Computed values

At the HSE06 + one-dimensional multiphonon theory level, Be on Ga's site next to a vacancy of N in wurtzite GaN in P63mc (net spin 1 μB at charge +1 and 0 μB at charge 0) (remark: one charge is never the lowest (negative U); other routes probably dominate; such values missed their lab check badly, and real capture can be far faster) shows a direct multiphonon capture cross-section at 150 K (hole capture at charge 0) of 1.3e-16 cm², a direct multiphonon capture cross-section at 450 K (hole capture at charge 0) of 5.8e-17 cm², a direct multiphonon capture coefficient at 300 K (hole capture at charge 0) of 8.2e-10 cm³/s and an activation energy of the capture cross-section near 300 K (hole capture at charge 0) of -0.02 eV.

At the HSE06 + one-dimensional multiphonon theory level, Y on Si's site in zinc-blende SiGe in F-43m (an ordered alloy, net spin 1 μB at charge 0 and 0 μB at charge -1) (remark: from an extrapolated curve; such values missed their lab check badly, and real capture can be far faster) shows a direct multiphonon capture cross-section at 150 K (hole capture at charge -1) of 2.5e-14 cm² and a direct multiphonon capture cross-section at 450 K (hole capture at charge -1) of 2.8e-14 cm².